First-principles data

DFT (r2SCAN) gives a Si vacancy near the interface of SiO2 on 4H-SiC(1-100) (5.6 Å into the 4H-SiC from interface 2, at a site bonded to 4 C) (remark: one site in one model; the same calculation in HSE06 missed its lab check) a transition level above valence band of 4H-SiC (-1/-2) of 2.08 eV and a transition level above valence band of 4H-SiC (-2/-3) of 2.48 eV.